Computed values

Within a mean-field microkinetic model on rev-vdW-DF2 (worse than guessing on published processes), Ni growth on Ni(111) by thermal ALD, half-cycle A: Ni(CO)₄, half-cycle B: H₂O (doses: 10 Pa for 2 s then 100 Pa for 10 s, with 5 s purges) (remark: this model missed its lab check; may miss an oxide, with no Hubbard U; the model has no sink for the precursor's carbon, so any that stays limits growth; unlimited, CVD-like growth from an endless supply of gas, with solid C favoured) is found to have a net number of Ni atoms deposited per unit area per cycle at 300 °C of 120000 atoms/nm² and a net number of Ni atoms deposited per unit area per cycle at 400 °C of 160000 atoms/nm². Within a mean-field microkinetic model on rev-vdW-DF2 (worse than guessing on published processes), thermal ALD of NiSi on Ni/Si-terminated NiSi(010) (axes b < a < c) from Ni(CH₂CHCH₂)₂, then SiH₃N(CH₃)₂ (doses: 10 Pa for 2 s then 100 Pa for 10 s, with 5 s purges) (remark: this model missed its lab check; growth from the precursor alone may be false; the precursor already loosens a ligand as it lands; the model has no sink for the precursor's carbon, so any that stays limits growth; saturation is unsure, as dense layers rebuild the surface; by-products leave only because the model's crowding weakens their binding; unlimited, CVD-like growth from an endless supply of gas, off the film's composition, with solid C favoured; the precursor alone deposits more if its residues can form a compound) is found to have a net number of Ni atoms deposited per unit area per cycle at 200 °C of 6.2 atoms/nm² and a net number of Si atoms deposited per unit area per cycle at 200 °C of 12 atoms/nm².